First-principles data

crystal	system	method	remark	Bader charge of Hf (ground state) [e]	Bader charge of Hf (with the core hole, counting its charge) [e]
HfO$_{2}$ (amorphous, 6.7 surface F per nm²)	surface Hf atom (bonded to 3 O and 3 F, and to O of the adsorbate; 2.7 Å below the adsorbate-free surface's top heavy atom) beside intact adsorbed acetic acid, coverage 0.84 per nm²	r²SCAN on r²SCAN+rVV10 geometries	one small patch, and a learned potential made the glass; the surface is metastable, as it has a lower form; at best metastable, as a reacted form is lower; a bond of the surface opens	2.71	2.88